LaNiCu11 in P-1 by SG4 → density of states within about 0.4 eV of the Fermi level 0.381 states/eV per atom
CaY2AlO in P4/mmm, neutral Y-on-Al antisite, 30-atom cell by r²SCAN → density of states within about 0.4 eV of the Fermi level 0.613 states/eV per atom